Within DFT-HSE06, Cd substituting for Si in beta-MoSi2 [P6222] (1 in 18) (remark: doubtful: it includes the strain energy of another functional's geometry) is found to have a substitution energy E_sub of 2.71 eV.
Within DFT-PBEsol, spinel MnYb2S4 is found to have a cell parameter a of 10.72 Å. Measurements on it find a = 10.949 Å (spinel).